Computed values

Compound; Space group; Method; Remark; Result
tetragonal LiCu₂SbS₄; No. 121; DFT-r2SCAN; -; "κ_lat along the a axis at room temperature from the phonon Boltzmann equation in r2SCAN 4.66 W/(m·K); BTE-calculated b-direction phonon thermal conductivity κph at room temperature in r2SCAN 4.66 W/(m·K); κph ∥ c (300 K, BTE, r2SCAN) 5.05 W/(m·K); Λ50 at room temperature (phonon BTE, r2SCAN) 116.0 nm; isotopically pure average lattice thermal conductivity at room temperature (r2SCAN, BTE) 4.82 W/(m·K); relative weight of four-phonon processes in the scattering of heat-conducting phonons at room temperature (r2SCAN Boltzmann transport) 15.7 %"
tetragonal MgCdBe₂Se₄; No. 121; r²SCAN+rVV10; -; "κ_lat along the a axis at room temperature from the phonon Boltzmann equation in r2SCAN 10.09 W/(m·K); BTE-calculated b-direction phonon thermal conductivity κph at room temperature in r2SCAN 10.09 W/(m·K); κph ∥ c (300 K, BTE, r2SCAN) 7.30 W/(m·K); Λ50 at room temperature (phonon BTE, r2SCAN) 135.7 nm; isotopically pure average lattice thermal conductivity at room temperature (r2SCAN, BTE) 9.58 W/(m·K); relative weight of four-phonon processes in the scattering of heat-conducting phonons at room temperature (r2SCAN Boltzmann transport) 9.0 %"
orthorhombic InS; No. 58; r²SCAN+rVV10; -; "κ_lat along the a axis at room temperature from the phonon Boltzmann equation in r2SCAN 3.57 W/(m·K); BTE-calculated b-direction phonon thermal conductivity κph at room temperature in r2SCAN 5.82 W/(m·K); κph ∥ c (300 K, BTE, r2SCAN) 8.41 W/(m·K); Λ50 at room temperature (phonon BTE, r2SCAN) 90.0 nm; isotopically pure average lattice thermal conductivity at room temperature (r2SCAN, BTE) 5.95 W/(m·K); relative weight of four-phonon processes in the scattering of heat-conducting phonons at room temperature (r2SCAN Boltzmann transport) 6.4 %"
Nd2Te4O11; C2/c; DFT-r2SCAN; -; "κ_lat along the a axis at room temperature from the phonon Boltzmann equation in r2SCAN 2.57 W/(m·K); BTE-calculated b-direction phonon thermal conductivity κph at room temperature in r2SCAN 2.02 W/(m·K); κph ∥ c (300 K, BTE, r2SCAN) 1.96 W/(m·K); Λ50 at room temperature (phonon BTE, r2SCAN) 29.7 nm; isotopically pure average lattice thermal conductivity at room temperature (r2SCAN, BTE) 2.04 W/(m·K); relative weight of four-phonon processes in the scattering of heat-conducting phonons at room temperature (r2SCAN Boltzmann transport) 11.1 %"
monoclinic Ca₄Fe₉O₁₇; No. 5; r²SCAN+rVV10; without scattering by electrons or spins; "κ_lat along the a axis at room temperature from the phonon Boltzmann equation in r2SCAN 5.99 W/(m·K); BTE-calculated b-direction phonon thermal conductivity κph at room temperature in r2SCAN 5.90 W/(m·K); κph ∥ c (300 K, BTE, r2SCAN) 4.29 W/(m·K); isotopically pure average lattice thermal conductivity at room temperature (r2SCAN, BTE) 5.40 W/(m·K); maximum directional lattice thermal conductivity at room temperature from the Boltzmann transport equation with r2SCAN 5.99 W/(m·K)"
trigonal AlGeO₃; No. 162; DFT-r2SCAN; -; "κ_lat along the a axis at room temperature from the phonon Boltzmann equation in r2SCAN 50.53 W/(m·K); BTE-calculated b-direction phonon thermal conductivity κph at room temperature in r2SCAN 50.53 W/(m·K); κph ∥ c (300 K, BTE, r2SCAN) 33.06 W/(m·K); Λ50 at room temperature (phonon BTE, r2SCAN) 207.7 nm; isotopically pure average lattice thermal conductivity at room temperature (r2SCAN, BTE) 46.38 W/(m·K); relative weight of four-phonon processes in the scattering of heat-conducting phonons at room temperature (r2SCAN Boltzmann transport) 2.0 %"
orthorhombic ordered Hg₀.₂₅Cd₀.₇₅O; No. 31; DFT-r2SCAN; without scattering by electrons; "κ_lat along the a axis at room temperature from the phonon Boltzmann equation in r2SCAN 1.65 W/(m·K); BTE-calculated b-direction phonon thermal conductivity κph at room temperature in r2SCAN 1.50 W/(m·K); κph ∥ c (300 K, BTE, r2SCAN) 2.29 W/(m·K); isotopically pure average lattice thermal conductivity at room temperature (r2SCAN, BTE) 1.83 W/(m·K); maximum directional lattice thermal conductivity at room temperature from the Boltzmann transport equation with r2SCAN 2.29 W/(m·K)"
tetragonal AgIn₃Sb₂Se₂; No. 115; r²SCAN+rVV10; without scattering by electrons; "κ_lat along the a axis at room temperature from the phonon Boltzmann equation in r2SCAN 1.84 W/(m·K); BTE-calculated b-direction phonon thermal conductivity κph at room temperature in r2SCAN 1.84 W/(m·K); κph ∥ c (300 K, BTE, r2SCAN) 0.73 W/(m·K); isotopically pure average lattice thermal conductivity at room temperature (r2SCAN, BTE) 1.47 W/(m·K); maximum directional lattice thermal conductivity at room temperature from the Boltzmann transport equation with r2SCAN 1.84 W/(m·K)"
HfMoN2; Pnma; DFT-r2SCAN; "without scattering by electrons; metallic, and in good metals electrons carry most of the heat; the lattice part leaves out scattering by electrons, so may be too high"; "κ_lat along the a axis at room temperature from the phonon Boltzmann equation in r2SCAN 9.57 W/(m·K); BTE-calculated b-direction phonon thermal conductivity κph at room temperature in r2SCAN 22.05 W/(m·K); κph ∥ c (300 K, BTE, r2SCAN) 9.83 W/(m·K); isotopically pure average lattice thermal conductivity at room temperature (r2SCAN, BTE) 14.69 W/(m·K); maximum directional lattice thermal conductivity at room temperature from the Boltzmann transport equation with r2SCAN 22.05 W/(m·K)"
monoclinic Y₂O₂(O₂); No. 12; DFT-r2SCAN; -; "κ_lat along the a axis at room temperature from the phonon Boltzmann equation in r2SCAN 18.05 W/(m·K); BTE-calculated b-direction phonon thermal conductivity κph at room temperature in r2SCAN 18.31 W/(m·K); κph ∥ c (300 K, BTE, r2SCAN) 15.83 W/(m·K); Λ50 at room temperature (phonon BTE, r2SCAN) 42.1 nm; isotopically pure average lattice thermal conductivity at room temperature (r2SCAN, BTE) 17.49 W/(m·K); relative weight of four-phonon processes in the scattering of heat-conducting phonons at room temperature (r2SCAN Boltzmann transport) 3.6 %"
ZnIn2Se4; I-4; r²SCAN+rVV10; -; "κ_lat along the a axis at room temperature from the phonon Boltzmann equation in r2SCAN 4.74 W/(m·K); BTE-calculated b-direction phonon thermal conductivity κph at room temperature in r2SCAN 4.74 W/(m·K); κph ∥ c (300 K, BTE, r2SCAN) 5.12 W/(m·K); Λ50 at room temperature (phonon BTE, r2SCAN) 67.7 nm; isotopically pure average lattice thermal conductivity at room temperature (r2SCAN, BTE) 4.95 W/(m·K); relative weight of four-phonon processes in the scattering of heat-conducting phonons at room temperature (r2SCAN Boltzmann transport) 10.2 %"
rhombohedral TlGe₃SbTe₅; No. 160; r²SCAN+rVV10; -; "κ_lat along the a axis at room temperature from the phonon Boltzmann equation in r2SCAN 1.06 W/(m·K); BTE-calculated b-direction phonon thermal conductivity κph at room temperature in r2SCAN 1.06 W/(m·K); κph ∥ c (300 K, BTE, r2SCAN) 0.53 W/(m·K); Λ50 at room temperature (phonon BTE, r2SCAN) 4.3 nm; isotopically pure average lattice thermal conductivity at room temperature (r2SCAN, BTE) 0.88 W/(m·K); relative weight of four-phonon processes in the scattering of heat-conducting phonons at room temperature (r2SCAN Boltzmann transport) 14.3 %"
Te2BrCl; C2/m; r²SCAN+rVV10; -; "κ_lat along the a axis at room temperature from the phonon Boltzmann equation in r2SCAN 0.59 W/(m·K); BTE-calculated b-direction phonon thermal conductivity κph at room temperature in r2SCAN 1.83 W/(m·K); κph ∥ c (300 K, BTE, r2SCAN) 0.44 W/(m·K); Λ50 at room temperature (phonon BTE, r2SCAN) 7.0 nm; isotopically pure average lattice thermal conductivity at room temperature (r2SCAN, BTE) 0.98 W/(m·K); relative weight of four-phonon processes in the scattering of heat-conducting phonons at room temperature (r2SCAN Boltzmann transport) 13.2 %"
orthorhombic BaAu₂GeS₄; No. 23; r²SCAN+rVV10; -; "κ_lat along the a axis at room temperature from the phonon Boltzmann equation in r2SCAN 2.43 W/(m·K); BTE-calculated b-direction phonon thermal conductivity κph at room temperature in r2SCAN 0.67 W/(m·K); κph ∥ c (300 K, BTE, r2SCAN) 1.25 W/(m·K); Λ50 at room temperature (phonon BTE, r2SCAN) 14.2 nm; isotopically pure average lattice thermal conductivity at room temperature (r2SCAN, BTE) 1.46 W/(m·K); relative weight of four-phonon processes in the scattering of heat-conducting phonons at room temperature (r2SCAN Boltzmann transport) 11.1 %"
orthorhombic La₃BiO₇; No. 63; DFT-r2SCAN; -; "κ_lat along the a axis at room temperature from the phonon Boltzmann equation in r2SCAN 2.38 W/(m·K); BTE-calculated b-direction phonon thermal conductivity κph at room temperature in r2SCAN 3.00 W/(m·K); κph ∥ c (300 K, BTE, r2SCAN) 4.30 W/(m·K); Λ50 at room temperature (phonon BTE, r2SCAN) 35.4 nm; isotopically pure average lattice thermal conductivity at room temperature (r2SCAN, BTE) 3.23 W/(m·K); relative weight of four-phonon processes in the scattering of heat-conducting phonons at room temperature (r2SCAN Boltzmann transport) 15.6 %"
BaNb2O3(AsO4)2; R-3c; DFT-r2SCAN; -; "κ_lat along the a axis at room temperature from the phonon Boltzmann equation in r2SCAN 1.36 W/(m·K); BTE-calculated b-direction phonon thermal conductivity κph at room temperature in r2SCAN 1.36 W/(m·K); κph ∥ c (300 K, BTE, r2SCAN) 1.05 W/(m·K); Λ50 at room temperature (phonon BTE, r2SCAN) 1.7 nm; isotopically pure average lattice thermal conductivity at room temperature (r2SCAN, BTE) 1.26 W/(m·K); relative weight of four-phonon processes in the scattering of heat-conducting phonons at room temperature (r2SCAN Boltzmann transport) 21.7 %"